1. amorphous In-Ga-Zn-O (In:Ga:Zn = 5:1:6), O atom (of those within 4 Å) whose 1s level changes most at an O vacancy holding one H (charge +1): r2SCAN ΔSCF (remark: not checked against measurements; a learned potential made the glass; some sites include a lasting rearrangement of the glass) 1σ of the O 1s CLS (N = 21 sites) 0.39 eV
2. amorphous In-Ga oxide (In:Ga = 3:1), O atom (of those within 4 Å) whose 1s level changes most at an O vacancy (charge +2): r2SCAN ΔSCF (remark: not checked against measurements; a learned potential made the glass; some sites aren't minima in HSE06; some sites include a lasting rearrangement of the glass) 1σ of the O 1s CLS (N = 35 sites) 0.41 eV
3. amorphous In-Ga-Zn-O (In:Ga:Zn = 3:1:2), O atom (of those within 4 Å) whose 1s level changes most at an O vacancy holding one H (charge +1): r2SCAN ΔSCF (remark: not checked against measurements; a learned potential made the glass; some sites aren't minima in HSE06; some sites include a lasting rearrangement of the glass) 1σ of the O 1s CLS (N = 21 sites) 0.41 eV
4. amorphous In-Ga-Zn-O (In:Ga:Zn = 1:1:4), hydroxyl's O at interstitial H (charge -1; with two electrons trapped on metals): r2SCAN ΔSCF (remark: a learned potential made the glass; most sites may ionize in a larger cell; some sites aren't minima in HSE06; some sites include a lasting rearrangement of the glass; most sites are probably less stable than at charge +1) 1σ of the O 1s CLS (N = 26 sites) 0.53 eV